Calculated properties

Compound & Symmetry & System & Method & Formation energy [eV] \\
\hline
magnesium orthogermanate (Mg$_{2}$GeO$_{4}$) & Imma & neutral missing magnesium atom (site 1 of 3), 28-atom host supercell, chemical potentials taken from the elemental phases & SevenNet-0 (machine-learned potential) & 8.5 \\
In3AsSb2 & P3m1 & neutral In vacancy (next to 1 As and 3 Sb), 24-atom cell, from the pure elements & PET-OMAD-S (machine-learned potential) & 2.4 \\